## one hydrogen atom at an oxygen vacancy site in a-InGaZnO4 (cooling rate of 3 K/ps), charge state +1, H bonded to Zn (1.87 Å) and In (1.94 Å), closest O 2.64 Å away from H
r2SCAN results
remark: a learned potential made the glass; this method's wavenumbers just missed their lab check
highest harmonic wavenumber of H: 1275 cm-1
Bader charge of H: -0.48 e